First-principles data

Formula & Space group & System & Method & Remark & Result \\
\hline
ScHfCuGa & F-43m & (110) surface, 9.2 Å film & PBEsol & - & work function 4.1 eV \\
ZrMoTe₄ & Cm & - & r2SCAN & - & density of states within about 0.2 eV of the Fermi energy 0.505 states/eV per atom \\
HfSn₃O₈ & P2 & F incorporated on the O sublattice (site 4 of 4), 1 in 16 & PBEsol & - & energy of substitution 0.5 eV \\
Sn₂GeSe₃ (112̄0) & P3m1 & 4.1 Å film & HISS & - & calculated lowest direct band-gap energy E_dir 2.067 eV \\
IrGeP & Pmn2₁ & - & GAM & - & calculated bandgap energy 0.0 eV \\
Hf₃ZrC₂ & R3̄m & - & PBEsol & - & density of states within about 0.4 eV of the Fermi energy 0.522 states/eV per atom \\
Mn₂Pt₅Zn & - & (100)-oriented slab, about 8 Å thick ({110} on the underlying cubic axes), with V for the outermost Mn & PBEsol & - & net magnetic moment μ 0.8 μB per atom \\
OsAl2 & I4/mmm & (001) surface, 16.6 Å film & r2SCAN & - & surface energy γ 2.1 J/m^2 \\
YbPdZn & - & (001)-oriented slab, about 8 Å thick & TM & - & density of states within about 0.2 eV of the Fermi energy 0.468 states/eV per atom \\
Pt8Ag & P-31m & (0001) surface, 13.6 Å film & rMS-RPBEl & doubtful: it includes the strain energy of another functional's geometry & surface energy γ 1.6 J/m^2 \\
TaW₂MoN₄ (112̄0) & P6̄m2 & 4.3 Å film & HSEsol+SOC & doubtful: it includes the strain energy of another functional's geometry & surface energy γ 3.0 J/m^2 \\
NbWO₄ (1 1 0) & I4₁md & 9.8 Å film & PBEsol & - & density of states within about 0.2 eV of the Fermi energy 0.342 states/eV per atom \\